{"compound": "wet-chemical oxidation of the Ge-Si bond of the SiGe model cluster Ge(OH)3-SiH3 by AcOOH with HF in water", "system": "3 further explicit waters, etchant at 1 mol/L, its parts already together, multistep oxidation", "method": "ωB97M-V/C-PCM//B3LYP-D4", "remark": "this method missed its lab check", "Gibbs energy of the ninth transition state relative to the separated reactants (Ge-O forms, O-O breaks and 3 H transfers, 25 °C) [kJ/mol]": 28.8, "ΔG of the product complex vs. separated reactants (25 °C) [kJ/mol]": -457.3}